Within RPA@r2SCAN, Ti4Si3C (Pm-3m) (remark: doubtful: the cell and its end members may not have kept one structure) is found to have a ΔE_mix vs. Fm3̄m TiC and Fm3̄m TiSi of 295.2 meV atom⁻¹. Ti₄SiC₃ (Pm3̄m) was studied in RPA@r2SCAN, where its ΔE_mix vs. Fm3̄m TiC and Fm3̄m TiSi equals 377.2 meV atom⁻¹.